Ge1 Ti3 (space group Pm$\bar{3}$n, #223); PBE; formation energy: -0.41 eV/atom
K1 Mg1 Sb1 (space group P4/nmm, #129); PBE; calculated band gap: 1.28 eV
Ga3 S6 Y1 (space group R3, #146); r2SCAN; formation energy: -1.12 eV/atom
Fe3 O8 Sr2 Y1 (space group P4/mmm, #123); r2SCAN+U; largest atomic moment: 3.83 μB; magnetisation: 0.00 T; lead of parallel spins over the best other order: -279 meV per magnetic atom
Au3 Cs1 S2 (space group P$\bar{3}$m1, #164); r2SCAN+rVV10; density: 7.84 g/cm³; energy above competing phases: -30 meV/atom; cohesive energy: 3.58 eV/atom
Ba1 Cr1 P1 (space group P4/nmm, #129); r2SCAN+rVV10; density: 4.37 g/cm³; energy above competing phases: 72 meV/atom; cohesive energy: 3.98 eV/atom; states at Fermi level: 0.50 per eV per atom
AgCuF3 (space group P-1); r2SCAN; largest atomic moment: 0.74 μB; magnetisation: 0.00 T; lead of parallel spins over the best other order: -29 meV per magnetic atom
Br1 Li1 (space group P6$_{3}$/mmc, #194); r2SCAN; shear modulus: 16.6 GPa; Young's modulus: 42 GPa; vs measured: Br1 Li1 (NaCl structure, Fm-3m): Young's modulus 37.67 GPa (polycrystal, 298 K, Voigt-Reuss-Hill average of single-crystal constants, from single-crystal elastic constants); Br1 Li1 (rock salt, Fm-3m): shear modulus 14.7 GPa (300 K, Hill average of single-crystal elastic constants, ultrasonic pulse)